Simulation summary

Ta2WC3 (I4/mmm), (001) surface, d_slab = 13.2 Å
functional: HSE06
remark: doubtful: it includes the strain energy of another functional's geometry
surface energy γ: 1.38 J/m²

Hf3Ir2CuAl3 (P-62m), (10-10) surface, d_slab = 6.2 Å
functional: LDA
remark: doubtful: it includes the strain energy of another functional's geometry
surface energy γ: 2.65 J/m²

Cs4AgAuBi2 (C2/m)
functional: PBEsol+D3
atomic volume: 39.4 A^3/atom

NiCu4Ag2Zn (P4/mmm)
functional: LDA
density of states within about 0.4 eV of the Fermi energy: 0.371 states/eV per atom

Ni3Fe (P4/nmm), (100) surface, d_slab = 7.3 Å
functional: HSE06
total magnetic moment per atom: 1.41 μB per atom

Ga2Se3 (C2/m), 2D form, 2-layer
functional: r²SCAN+D3(BJ)
electron effective mass: 0.21 m0

Ta3Nb2C2N3 (P3m1), neutral N vacancy (next to 6 Ta), 40-atom cell
functional: PBEsol
density of states within about 0.4 eV of the Fermi energy: 0.427 states/eV per atom

G-phase Ti6Ni7Al16, neutral vacant Ni site (site 1 of 2), vs. pure elements, 29 atoms/cell
functional: AM05
remark: doubtful: it includes the strain energy of another functional's geometry
defect formation energy: 1.74 eV

BSe (R-3m), 2D form, 4-layer
functional: mTASK
electron affinity χ: 1.87 eV

antifluorite Li2O, Mo incorporated on the Li sublattice, 1-in-32 replacement
functional: HSE06
a-axis length: 4.645 Å
average of the 4 shortest interatomic distances from the doping site: 2.226 Å
change in average atomic volume: 4.895 %

Sc4InC2S (P-6m2), (11-20) surface, d_slab = 6.7 Å
functional: PBEsol
computed energy gap: 0.00 eV

BaMgPdZn (R3m), Ca incorporated on the Mg sublattice, 1-in-8 replacement
functional: r²SCAN+D3(BJ)
substitution energy E_sub: 0.46 eV